crystal	space group	theory	result
Ba2SrCa3Te6	C2/m	r2SCAN+rVV10	field gradient Vzz (Ba) -1.60 ×10²¹ V/m²; field gradient's asymmetry (Ba) 0.28; quadrupole coupling size (Ba) 9.10 MHz; highest NQR line (Ba) 4.61 MHz; field gradient Vzz (Sr) -0.72 ×10²¹ V/m²; field gradient's asymmetry (Sr) 0.43
BaIrAl9	P63/mmc	r²SCAN	field gradient Vzz (Ba) -2.68 ×10²¹ V/m²; field gradient's asymmetry (Ba) 0.00; quadrupole coupling size (Ba) 15.3 MHz; highest NQR line (Ba) 7.66 MHz
orthorhombic YMgCo	Cmcm	r²SCAN	field gradient Vzz (Co) -3.66 ×10²¹ V/m²; field gradient's asymmetry (Co) 0.80; quadrupole coupling size (Co) 37.2 MHz; highest NQR line (Co) 7.42 MHz
monoclinic Rb₂NaLaBr₆	P2₁/c	r2SCAN+rVV10	field gradient Vzz (Rb) -1.32 ×10²¹ V/m²; field gradient's asymmetry (Rb) 0.22; quadrupole coupling size (Rb) 4.25 MHz; highest NQR line (Rb) 2.14 MHz; field gradient Vzz (Na) 0.16 ×10²¹ V/m²; field gradient's asymmetry (Na) 0.87
C15 CaPd2	Fd-3m	r²SCAN	field gradient Vzz (Ca) 0.00 ×10²¹ V/m²
NbAs	P63/mmc	r²SCAN	field gradient Vzz (Nb) -2.40 ×10²¹ V/m²; field gradient's asymmetry (Nb) 0.00; quadrupole coupling size (Nb) 18.5 MHz; highest NQR line (Nb) 3.09 MHz; field gradient Vzz (As) -2.23 ×10²¹ V/m²; field gradient's asymmetry (As) 0.00
rhombohedral Sr₃Pt₇Sn₂	R-3m	r²SCAN	field gradient Vzz (Sn) -13.1 ×10²¹ V/m²; field gradient's asymmetry (Sn) 0.00
rhombohedral KBa₃NbO₆	R-3c	r²SCAN	field gradient Vzz (O) -0.89 ×10²¹ V/m²; field gradient's asymmetry (O) 0.72; quadrupole coupling size (O) 0.549 MHz; highest NQR line (O) 0.152 MHz
tetragonal ordered Zr₁.₅Ti₀.₅Cu	P4/mmm	r²SCAN	field gradient Vzz (Ti) 1.12 ×10²¹ V/m²; field gradient's asymmetry (Ti) 0.00; quadrupole coupling size (Ti) 6.70 MHz; highest NQR line (Ti) 1.44 MHz; field gradient Vzz (Cu) -1.40 ×10²¹ V/m²; field gradient's asymmetry (Cu) 0.00
tetragonal Cs₄K₂CuSi₂O₈	P4₂/mnm	r2SCAN+U	field gradient Vzz (Cs) 12.2 ×10²¹ V/m²; field gradient's asymmetry (Cs) 0.11; quadrupole coupling size (Cs) 1.01 MHz; highest NQR line (Cs) 0.216 MHz; field gradient Vzz (K) -2.01 ×10²¹ V/m²; field gradient's asymmetry (K) 0.31
La2FeAgC	P4/mmm	r²SCAN	field gradient Vzz (Ag) -1.11 ×10²¹ V/m²; field gradient's asymmetry (Ag) 0.00; field gradient Vzz (C) -2.22 ×10²¹ V/m²; field gradient's asymmetry (C) 0.00
tetragonal Sr₂Au₄InGe₃	P-4m2	r²SCAN	field gradient Vzz (Sr) 1.90 ×10²¹ V/m²; field gradient's asymmetry (Sr) 0.57; quadrupole coupling size (Sr) 14.0 MHz; highest NQR line (Sr) 2.27 MHz; field gradient Vzz (In) -8.63 ×10²¹ V/m²; field gradient's asymmetry (In) 0.00
monoclinic Pd₂Pt₃Sb₂	C2/m	r²SCAN	field gradient Vzz (Pd) -4.71 ×10²¹ V/m²; field gradient's asymmetry (Pd) 0.56; quadrupole coupling size (Pd) 75.1 MHz; highest NQR line (Pd) 21.4 MHz; field gradient Vzz (Sb) -2.88 ×10²¹ V/m²; field gradient's asymmetry (Sb) 0.50
monoclinic NaCeBrCl₄	C2/m	r2SCAN+rVV10	field gradient Vzz (Br) -12.7 ×10²¹ V/m²; field gradient's asymmetry (Br) 0.41; quadrupole coupling size (Br) 94.6 MHz; highest NQR line (Br) 48.6 MHz
hexagonal TbNi₃Ga₂	P6/mmm	r²SCAN	field gradient Vzz (Ga) -8.76 ×10²¹ V/m²; field gradient's asymmetry (Ga) 0.56; quadrupole coupling size (Ga) 36.2 MHz; highest NQR line (Ga) 19.0 MHz
Mn2Rh5SiB2	P4/mbm	r²SCAN	field gradient Vzz (Mn) -2.13 ×10²¹ V/m²; field gradient's asymmetry (Mn) 0.60; quadrupole coupling size (Mn) 17.0 MHz; highest NQR line (Mn) 4.80 MHz; field gradient Vzz (Si) 3.21 ×10²¹ V/m²; field gradient's asymmetry (Si) 0.00